## non-crystalline InGaZnO4, O atom (neighbours Zn at 1.92 Å (which has 4 O), In at 2.08 Å (5 O), In at 2.08 Å (5 O); 3.91 Å from the defect) at an O vacancy (charge 0; the missing O was bonded to 2 In and 2 Zn; nearest metals In at 1.4 Å, Zn at 1.8 Å, In at 2.4 Å, Zn at 2.8 Å and In at 3.8 Å)
r²SCAN with a full core hole results
remark: such values missed their lab check; a learned potential made the glass
O K-edge absorption onset shift relative to the same atom without the defect: -0.67 eV
E_centroid(with defect) − E_centroid(without defect) for the same atom's O K-edge absorption: -0.28 eV